| crystal | symmetry | theory | remark | result | measured |
|---|---|---|---|---|---|
| Ca₃Ti₂O₇ (100) [Cmc2₁] on top of BiOF (001) [P4/nmm] | - | r2SCAN+rVV10 with HSE06 band edges | - | band offset VBM(Ca₃Ti₂O₇) − VBM(BiOF) 0.994 eV; band offset CBM(Ca₃Ti₂O₇) − CBM(BiOF) 0.823 eV | - |
| Ag (100) [Fm3̄m]/FeSi (110) [P2₁3] junction, lattice match 3 | - | r2SCAN+rVV10 | - | shortest film–substrate distance 2.40 angstrom; interfacial dipole -0.957 eV | - |
| TiO₂ (110) [P4₂/mnm]/PdS (110) [P4₂/m] junction | - | r2SCAN+rVV10 | - | work of separation per unit area 0.362 J/m2; shortest film–substrate distance 1.63 angstrom; interfacial dipole -0.926 eV | - |
| Fm-3m Pt(100) on P-6m2 TaN(10-10), fit 2 | - | r2SCAN+rVV10 | - | work of separation per unit area 2.75 J/m2; shortest film–substrate distance 2.04 angstrom; contact potential difference Φ(Pt) − Φ(TaN) 0.421 eV | - |
| single-layer SnSe in contact with Zn (101̄0) | - | r2SCAN+rVV10 with HSE06 band edges | this method failed a lab check: a barrier's change between two contacts, against spectra | n-type SBH 0.762 eV; p-type SBH 0.783 eV | - |
| R-3c Ba3W2O9(11-20) on P42/ncm AuBr(001) | - | r2SCAN+rVV10 with HSE06 band edges | - | band offset VBM(Ba₃W₂O₉) − VBM(AuBr) 0.0880 eV; band offset CBM(Ba₃W₂O₉) − CBM(AuBr) 2.51 eV | - |
| Cu₃Au (100) [Pm3̄m] on a Bi₂TeO₆ (010) [Cmce] substrate | - | r2SCAN+rVV10 with HSE06 band edges | this method failed a lab check: a barrier's change between two metals on one substrate | n-type SBH 0.291 eV; p-type SBH 2.67 eV | - |
| Rh₃Si₄ | No. 62 | r²SCAN | - | density 7.04 g cm⁻³; energy above the convex hull of competing phases -3 meV per atom; cohesive energy 5.74 eV per atom; density of states at the Fermi level 0.12 per eV per atom | density = 7.075 g/cm³ (orthorhombic, X-ray density) |